DFT results

[HSE06 hybrid DFT] hafnium zirconium sulfide HfZr3S8 [R-3m, rhombohedral]: computed band gap = 1.61 eV
[HSE06 hybrid DFT] C18H34MnN4O14 [P-1, triclinic]: computed band gap = 3.48 eV
[HSE06 hybrid DFT] PdS2Sc6Se3 [C2/m, monoclinic]: computed band gap = 0.00 eV
[HSE06 hybrid DFT] NiSe2Br [C2/m]: computed band gap = 0.00 eV
[r2SCAN meta-GGA] Zr-Pd-Zn compound Zr2PdZn [P4/mmm, tetragonal]: computed band gap = 0.00 eV
[HSE06 hybrid DFT] cesium potassium copper bromide Cs2KCu2Br7 [I4/mmm, tetragonal]: computed band gap = 0.00 eV
[HSE06 hybrid DFT] magnesium zirconate (MgZrO3) [R-3, rhombohedral]: computed band gap = 6.23 eV
[HSE06 hybrid DFT] potassium sodium lead fluoride K2NaPbF6 [P21/c, monoclinic]: computed band gap = 1.31 eV
[r2SCAN+U] iron ruthenium oxide FeRu2O6 [P42/mnm, tetragonal]: computed band gap = 0.00 eV
[HSE06 hybrid DFT] C12H14N2 [P21, monoclinic]: computed band gap = 4.66 eV
[HSE06 hybrid DFT] Mn4Cr3Se8 [R-3m]: computed band gap = 0.00 eV
[HSE06 hybrid DFT] MnCr(PO4)2 [P21/m]: computed band gap = 2.99 eV